Compound, System, Functional, Remark, Harmonic wavenumber [cm-1]
α-cristobalite SiO2(101) with 4.9 single silanols per nm², "band of the bend of OH bonded to Si (mixed with the Si-O stretch of OH bonded to Si; the 2nd highest in wavenumber of 3 such; one mode per cell) at the reacting site before the step Sn-O-H* + HfCl4 → Sn-O-HfCl3* + HCl (earlier: SnCl4 binds at O-H and loses Cl as HCl, then H2O replaces the grafted group's Cl with OH, releasing HCl (three times)), 1.6 nm² cell", rev-vdW-DF2, such values missed their lab check in r2SCAN+rVV10, 979